{"formula": "MgCd2AsClI2", "sg": "Pm", "xc": "DD-r2SCANH+SOC", "computed smallest direct gap [eV]": 2.573}
{"formula": "Al2SSe2", "sg": "I4_1md", "xc": "PET-OMat-S (machine-learned potential)", "shear modulus (Hill average) [GPa]": 19.05, "Young's modulus (Hill average) [GPa]": 46.35, "elastic constant C11 [GPa]": 70.34, "elastic constant C12 [GPa]": 12.29, "elastic constant C13 [GPa]": 10.36, "elastic constant C33 [GPa]": 44.46}
{"formula": "TaRuCu2", "sg": "I4/mmm", "xc": "DFT (r2SCAN)", "resistivity from phonons at 300 K (in the basal plane) [μΩ cm]": 17.08, "resistivity from phonons at 300 K (along c) [μΩ cm]": 28.27, "electron-phonon coupling constant λ": 0.369, "electrons' mean free path at 300 K [nm]": 8.592}
{"formula": "CuAu-ordered GaAlN2", "case": "shear strain of +3.38% between the [100] and [001] directions", "xc": "DFT (r2SCAN)", "energy relative to the unstrained cell [meV/atom]": 6.821, "shear stress [GPa]": 5.904}
{"formula": "GaAl5Sb5As", "sg": "Cm", "xc": "DD-r2SCANH", "computed band gap [eV]": 1.6}
{"formula": "HfZrN2O", "sg": "I4mm", "xc": "PET-OMAD-S (machine-learned potential)", "bulk modulus [GPa]": 159}
{"formula": "Sr2PtCu3", "sg": "R-3m", "xc": "DFT (r2SCAN)", "resistivity at 300 K [μΩ cm]": 52}
{"formula": "NaAgF6", "sg": "R-3", "case": "-1% uniaxial strain along [1-100]", "xc": "GW (G₀W₀@HSE06)", "computed band gap [eV]": 6.0}
{"formula": "V5Ir", "sg": "Cmmm", "xc": "hybrid DFT (HSE06)", "lowest optical phonon at the zone centre (negative if imaginary) [cm⁻¹]": 151.5}
{"formula": "TiBiS2", "sg": "P-6m2", "case": "shear strain of +5.4% between the [11-20] and [0001] directions", "xc": "DFT-LDA", "net magnetic moment [μB per atom]": 0.0}
{"formula": "Sr3PBr3", "sg": "Pm-3m", "xc": "PBEsol+D3(BJ)-ATM", "mean electron effective mass [electron masses]": 0.36}
{"formula": "LiCuS", "sg": "Cmcm", "xc": "PET-OMat-S+D3(BJ) (machine-learned potential)", "highest zone-centre vibration of the computed cell [cm⁻¹]": 385.0}